DFT results

r2SCAN+rVV10 gives the etch step (*Si)2(*SiI)SiI + I2(g) → (*Si)(*SiI)SiI2 + *SiI (I2 breaking the Si-Si back bond) on iodine-passivated Si(100)-2×1 surface with one iodine atom on each dimer atom (1.18 nm² cell) (remark: not checked against measurements; includes the strain of a crowded layer) a pre-reaction adsorption energy (negative = favorable) of -0.32 eV.
r2SCAN+rVV10 predicts that wurtzite AlN doped with 8.33% Sb on the cation sites (stress-free, one quasi-random Al44Sb4N48 cell) has an average Bader charge of Al of 2.50 e, an average Bader charge of Sb of 1.48 e and an average Bader charge of N of -2.41 e.
rev-vdW-DF2 predicts that the adjacent V_Mo + H_ads pair (substitutional vanadium plus adatom) in freestanding 1L-MoTe₂ (2H) (remark: the same atoms are lower as another defect; its spin or shape changed in this method; such values missed their lab check) has an acceptor level (0/−) above Ev of 1.30 eV, an acceptor level (0/−) below Ec of -0.19 eV, a vacuum-referenced (0/-1) charge transition level of -3.78 eV, a double acceptor level (−/2−) above Ev of 2.10 eV, a double acceptor level (−/2−) below Ec of -0.99 eV and a vacuum-referenced (-1/-2) charge transition level of -2.98 eV.
HSE06 + Boltzmann transport with a constant mean free path predicts that rock-salt TiC [Fm3̄m] (r2SCAN structure) (remark: the same calculation in r2SCAN missed its lab check; the mean Hall coefficient's sign depends on the scattering that is assumed) has an ordinary Hall coefficient for ωcτ ≪ 1 at 295 K (RH < 0 for electrons) of -3.65 ×10⁻¹⁰ m³/C.
PBE0-D3(BJ)/SMD//B3LYP-D4 gives the aqueous cleavage of the Si-O bond of SiF3-OSi(CH3)3 (a cluster model of a silylated oxide or low-k film) by H3PO4 (3 further explicit waters, etchant at 1 mol/L, associative path) (remark: this method missed its lab check; in ωB97M-V/SMD it lies below a neighboring minimum, so is no barrier from that side) a Gibbs free energy change at 25 °C from the isolated reactants to the third transition state (transfer of hydrogen) of 28.9 kJ mol⁻¹.
r2SCAN on HSE06 geometries gives the Al–C complex (AlSi–CSi) in quartz (SiO₂) [P3₂21] (charge +1, spin 1, about C1 symmetry, nucleus: C with 3 O at 1.25 to 1.29 Å, part of the defect, 2.52 Å from the atom with the most spin) (remark: in a test radical the isotropic part was over 25% off the all-electron value) a ¹³C Fermi contact term a of -0.23 MHz and a ¹³C anisotropic hyperfine parameter b (A∥ = a + 2b) of 0.44 MHz.
r2SCAN+rVV10 gives the etch step *Ga + *OH + HF(g) + H2O(g) → *Ga-F + H2O(g) + H2O(g) (HF turning OH into H2O, with H2O as the proton's relay) on GaAs(110), with one OH on each top Ga and one H on each top As (1.35 nm² cell) (remark: not checked against measurements; a better way to the gas may need less; the surface is metastable, as it has a lower form) an overall energy barrier, desorption included (largest energy rise from any state to any later state) of 1.54 eV.
HSE06-D3(BJ)//r2SCAN+rVV10 gives the etch step (*N)2SiF2 + H2O(g) → (*N)SiF2(OH) + *NH (H2O breaking the Si-N back bond; once the site has reacted with 1 HF; the site also has a dative bond to *NH) on a-Si₃N₄ with 4.3 NH₂/nm² and 4.3 NH/nm² (at the Si that starts bonded to F at 1.64, F at 1.68, N at 1.86, N at 1.96 and N at 1.97 Å, whose 1.96 Å bond breaks, 1.16 nm² cell) (remark: r2SCAN+rVV10 missed its lab check on barriers; a barrierless path may exist; a higher saddle may lie on the way; its edge-sharing tetrahedra may be unusually reactive; one patch of a glass that a learned potential made; one site of one small amorphous model; other bonds change too; the saddle covers only a later part of the step; the saddle covers only part of the step; the surface is metastable, as it has a lower form) an activation energy of the reverse reaction of 2.03 eV.
rev-vdW-DF2 predicts that the band of the rock of CH3 bonded to Si (mixed with the rock of CH3 bonded to Ru and Si; one mode per cell) at the reacting site before the step Cl* + SiMe3* → SiMe3Cl (earlier: SiMe3Cl dissociates at its bond to Cl) on pristine Ru(0001) (1.0 nm² cell) (remark: not checked against measurements) has a per-cell infrared absorption intensity for light polarized normal to the surface of 0.3 km/mol.
B3LYP-D4/C-PCM gives the second intermediate in the aqueous cleavage of the Si-N bond of Si(NH2)2F-NHSiH3 (a cluster model of silicon nitride) by water (helped by NH4⁺) (3 further explicit waters, etchant at 1 mol/L, associative path; at this point: adduct) an interatomic distance r(Si-N) for the bond to the departing group of 1.717 Å, a new Si–O bond length of 1.879 Å and a bond angle between the newly attached and departing groups of 89 degrees.
DFT (r2SCAN) gives the vacancy–H complex (V_O–Hᵢ) in HfZrO₄ [Pc] (polar orthorhombic phase, Hf and Zr in alternate (001) planes, charge -1, at a 4-fold site of O, C1 symmetry) a d(H–Hf) at the defect of 1.981 Å and a total spin moment m_spin of 0 μB.
RPBE + a Boltzmann size-effect model predicts that Nb₂AlC MAX phase (averaged over orientations, single crystal with fully diffuse surfaces) (remark: not checked against measurements; its bulk resistivity comes from a calculation that missed its lab check) has a ρ_film (5 nm, 295 K) of 50.3 uOhm cm, a ρ_film (10 nm, 295 K) of 39.6 uOhm cm, a ρ_film (20 nm, 295 K) of 34.0 uOhm cm and a ρ_film (50 nm, 295 K) of 30.8 uOhm cm.
CCSD(T)//ωB97X-D3(BJ) predicts that gaseous NbO(NH2)2 (name: diamidooxoniobium) (remark: not checked against measurements) has a vertical IE of 7.29 eV, an ionization energy (adiabatic) of 7.01 eV, a vertical electron affinity (VEA) of 0.63 eV, an adiabatic electron affinity EA_ad of 0.75 eV and a vertical detachment energy of the anion of 0.72 eV.
DFT (r2SCAN) gives a Ga atom (bonded to 4 O; 3.08 Å from the defect) at interstitial H (charge -1; as a hydroxyl; nearest metals Ga at 2.4 Å, In at 2.6 Å, Ga at 2.7 Å, Ga at 2.9 Å and Zn at 3.1 Å) in non-crystalline InGaZnO₄ formed by cooling at 3 kelvin per picosecond (remark: not checked against measurements; a learned potential made the glass; metals trap two of the electrons, and in HSE06 such forms are almost never as stable as charge +1; without the cell's charged background, about 0.2 eV higher per unit of positive charge; with the core hole its sign may differ) an initial-state Ga 1s binding energy relative to the average for gallium in the defect-free film of 0.53 eV and a change in the atom's initial-state Ga 1s binding energy on introducing the defect of 0.01 eV.
HSE06 ΔSCF on r2SCAN+rVV10 geometries gives a surface Al atom (bonded to 3 O, and to O of the adsorbate; 0.5 Å above the adsorbate-free surface's top heavy atom) beside intact adsorbed CO2 on pristine α-Al₂O₃(0001) (coverage 0.73 per nm²) (remark: its calibration, in a metal, may not carry over) an Al 2p3/2 core ionization energy (relative to the vacuum level of the surface with no adsorbate, calibrated using one experimental peak) of 79.60 eV.
r2SCAN with HSE06 band edges gives Cu on Ge's site in diamond-cubic Ge [Fd-3m] (remark: a further charge may be stable; this method missed its lab check) a max. stable charge state q of 0.00 e.